Calculated properties

Q: What does HSE06+D3(BJ) give for an S vacancy with added F near the interface of amorphous Al2O3 on monolayer MoS2 (1.5 Å into the monolayer MoS2 from interface 1) (remark: one site in one model; includes a wider rearrangement of the stack; not checked against measurements)?
A: The binding energy (positive if bound) relative to interstitial F 1.8 Å into the amorphous Al2O3 (Fermi level at the VBM of monolayer MoS2) is 2.73 eV, the binding energy (positive if bound) relative to interstitial F 1.8 Å into the amorphous Al2O3 (Fermi level at mid-gap of monolayer MoS2) is 1.18 eV and the binding energy (positive if bound) relative to interstitial F 1.8 Å into the amorphous Al2O3 (Fermi level at the CBM of monolayer MoS2) is -0.68 eV.